harmonic transition-state theory on optB88-vdW//rev-vdW-DF2 run on Mo(acac)2(ad) → Mo(acac)(ad) + acac(ad) on the (110) face of molybdenum, acac: acetylacetonate (remark: the same calculation in rev-vdW-DF2 missed its lab check on barriers; only an estimate, as no saddle converged) finished: log10(k_1/s⁻¹), forward step, T = 200 °C = -5.3, log10(k_1/s⁻¹), forward step, T = 300 °C = -2.0, log10(k_1/s⁻¹), forward step, T = 400 °C = 0.3, log10 of the backward rate constant in site⁻¹ s⁻¹ at 300 °C and unit coverages = -0.8
harmonic transition-state theory on rev-vdW-DF2 run on bond scission CH3CH2OH(a) → CH3CH2O(a) + H(a) on Ru(0001) with an ethylbenzene adlayer of 1.3 molecules/nm², 1.59 nm² cell, PhEt: ethylbenzene (remark: this method missed its lab check on clean surfaces' barriers) finished: log10(k_1/s⁻¹), forward step, T = 200 °C = 7.8, log10(k_1/s⁻¹), forward step, T = 300 °C = 8.8, log10(k_1/s⁻¹), forward step, T = 400 °C = 9.4, log10 of the backward rate constant in site⁻¹ s⁻¹ at 300 °C and unit coverages = 2.3
harmonic transition-state theory on r2SCAN+rVV10//rev-vdW-DF2 run on the reaction Ir(Cp)* + O* → Ir* + cyclo[CH(O)CHCHCHCH]* on Ir(111) (remark: the same calculation in rev-vdW-DF2 missed its lab check on barriers; the saddle is only one stage's, and another may be higher; a much lower path may exist; DFT didn't follow the whole path) finished: common logarithm of the rate constant of the forward reaction in s⁻¹ per site, at 200 °C and unit coverages = -15.6, common logarithm of the rate constant of the forward reaction in s⁻¹ per site, at 300 °C and unit coverages = -11.0, common logarithm of the rate constant of the forward reaction in s⁻¹ per site, at 400 °C and unit coverages = -7.8, log10 of the backward rate constant in site⁻¹ s⁻¹ at 300 °C and unit coverages = 0.5
harmonic transition-state theory on RPBE//rev-vdW-DF2 run on the reaction Rh(acac)3* → Rh(CH3C(O)CHC(CH2)O)(acac)2* + H* on Rh(111) precovered with 3.8 CO per nm², 1.57 nm² cell, acac: acetylacetonate (remark: the barrier may be too high, as the path starts above the reactants' lowest state; may be too fast, as any rise to the separated fragments isn't counted; the reactant is unbound in this method, so this means little) finished: log10(k_1/s⁻¹), forward step, T = 200 °C = 13.0, log10(k_1/s⁻¹), forward step, T = 300 °C = 13.1, log10(k_1/s⁻¹), forward step, T = 400 °C = 13.1